We ran rev-vdW-DF2 on c-CH$_{2}$CH$_{2}$CH$_{2}$CHCH on RhAl(110) with mixed Al/Rh termination and found that its ΔE$_{ZPE}$ upon adsorption is 0 eV, its q$_{ads}$ (Bader) is -0.17 e, its work function shift on adsorption at 1 adsorbate per 1.01 nm² is -0.85 eV and its harmonic ν$_{max}$ of the adsorbate is 3029 cm^-1.

When an O atom (bonded to 1 In, 2 Ga and 1 Zn; 3.35 Å from the defect) at interstitial H (charge +1; as a hydroxyl; nearest metals Ga at 2.3 Å, In at 2.5 Å, In at 2.8 Å, In at 3.1 Å and Zn at 3.2 Å) in amorphous InGaZnO4 (cooled at 3 K/ps) is calculated with r2SCAN (remark: not checked against measurements; a learned potential made the glass; without the cell's charged background, about 0.2 eV higher per unit of positive charge; with the core hole its sign may differ), the O 1s binding energy shift without final-state effects, relative to the O average in the defect-free film is 0.89 eV and the initial-state contribution to the O 1s binding energy shift, referenced to the same atom with no defect present is 0.12 eV.